Computed values

Calculations on Na4GaCl5 in C2/m (+2% (001) biaxial strain) with r²SCAN yield a V/N of 23.6 Å³ per atom.
With OFR2, we obtain for PdAg2Sn4 in C2/m a formation energy per atom of -0.12 eV/atom.
With HSE06, we obtain for SnPdTe3Se in P3m1 (remark: doubtful: it includes the strain energy of another functional's geometry) a formation energy per atom of -0.20 eV/atom.
With HSE06, we obtain for AgCo4Ni3 in P3m1 (-0.75% biaxial strain in the (0001) plane) (remark: doubtful: the run may have ended in a false, metastable or unconverged electronic or spin state) a DOS near EF (about ±0.2 eV) of 0.251 states/eV per atom, a spin polarization P close to the Fermi level of -17.19 % and a largest local spin magnetic moment μ_spin of 2.152 μ_B.
With r²SCAN+rVV10, we obtain for CoNi2Ge in P4/mmm (remark: doubtful) an elastic modulus C44 of 108.0 GPa, an element-resolved orbital moment for the most magnetic element of 0.065 μ_B, a Poisson's ratio (Hill) of 0.314, a polycrystalline longitudinal sound velocity of 5.835 km s⁻¹, a transverse acoustic velocity vT in polycrystalline form of 3.038 km s⁻¹ and a Debye temperature (elastic) of 451.8 K.
Calculations on Ca2LaRuO6 in C2/m with SevenNet-0 (machine-learned potential) yield a V/N of 14.2 Å³ per atom.
Calculations on MgRuIn in Amm2 with r²SCAN yield a longest In bond length in the first coordination shell of 3.519 Å.
Calculations on SiCl4 in I-43m (external pressure of 1.5 GPa) with r²SCAN+rVV10 yield an energy at which optical absorption first reaches 10 per micrometre of 6.787 eV, a R at 589 nm of 7.156 %, a refractive index n (λ = 589 nm) of 1.730, an extinction coefficient κ (λ = 589 nm) of 0.000, a refractive index n (λ = 193 nm) of 2.175 and an extinction coefficient κ (λ = 193 nm) of 0.008.